First-principles data

| formula | space group | system | method | result |
|---|---|---|---|---|
| (1 0 0)-oriented orthorhombic Ga₅NP₃As surface | Imm2 | 7.5 Å film | r²SCAN | ionization potential 5.16 eV |
| Mg3ZnO4 | P4/mmm | (110) surface, 4.2 Å film | GGA-PBE | electron affinity 2.60 eV |